Calculated properties

Within r2SCAN+rVV10, HfZn2Ga(110) (space group P4/mmm) is found to have a WF of 4.20 eV.

Within r2SCAN+rVV10, K3SbS4 (space group I-43m) is found to have an E_f of -1.07 eV per atom.